Calculated properties

A (110)-oriented film of Mg₂ZrTi (ca. 8 Å thick, outermost magnesium exchanged for silver) was studied in r²SCAN, where its computed band gap equals 0.0 eV.
Within HSE, Ti₅TaRu₆ [No. 71] is found to have a computed band gap of 0.0 eV.
Nb₂V₃Al [No. 194] was studied in HISS, where its computed band gap equals 0.0 eV.
a Hf₆CuZn₅(001) slab [No. 71] (20.7 Å thick layer) was studied in HSE03, where its computed band gap equals 0.0 eV.
Within HSE, a Cu₂SiSSe₂(100) slab [No. 36] (5.7 Å thick layer) is found to have a computed band gap of 2.4 eV.
PtZn [No. 59] was studied in HSE, where its computed band gap equals 0.0 eV.
Within vdW-DF, TiMnSe₄ [No. 12] is found to have a computed band gap of 0.0 eV.
Within HSE, Zr4InGeN2 [P-6m2] is found to have a computed band gap of 0.0 eV.
Ba2Zn2Al [C2/m] was studied in HSE, where its computed band gap equals 0.0 eV.
The (010) surface of PtAuAg2 [C2/m] (5.6 Å film) was studied in HSE, where its computed band gap equals 0.0 eV.
an Ag₂Cu₅(100) slab [No. 139] (6.9 Å thick layer) was studied in HSE, where its computed band gap equals 0.0 eV.
Within HSE, TiMnPtAl [No. 216] is found to have a computed band gap of 1.1 eV.
Within HSE, a KTlCu₂Cl₄(010) slab [No. 23] (11.0 Å thick layer) is found to have a computed band gap of 4.2 eV.
A (100)-oriented film of K₂CaBr₄ (≈12-Å-thick layer, indices in the ordered crystal's lattice basis) was studied in r²SCAN, where its computed band gap equals 5.1 eV.
Within HSE, a CdHg₂STe₂(100) slab [No. 44] (8.9 Å thick layer) is found to have a computed band gap of 1.2 eV.
Within HISS, Ti10Sn7 [P-31m] is found to have a computed band gap of 0.0 eV.